compound	case	method	result
Hf(N(CH3)2)2CpN adsorbed on Hf/N-terminated HfN(100)	-	rev-vdW-DF2	net charge of the adsorbed species by Bader analysis -1.33 e; ΔΦ upon adsorption (1 adsorbate per 1.54 nm²) 0.38 eV; maximum harmonic vibrational wavenumber of the adsorbate 3169 cm^-1
atomic N adsorbed on graphite(0001)	coverage of 0.77 nm⁻²	r2SCAN+rVV10	net charge of the adsorbed species by Bader partitioning -0.56 e; adsorbate-induced work-function shift, Δφ 0.35 eV; adsorbate spin magnetic moment from Hirshfeld partitioning (absolute value) 0.75 Bohr magnetons